When Sc<sub>2</sub>RuIn (space group P4/mmm) is calculated with PBEsol + Boltzmann transport (remark: the same calculation in r2SCAN missed its lab check), the ρ<sub>a</sub>(673 K), phonon-limited is 40.5 μΩ cm, the c-axis phonon-limited resistivity at 673 K is 23.2 μΩ cm and the orientationally averaged phonon-limited resistivity at 673 K is 32.4 μΩ cm.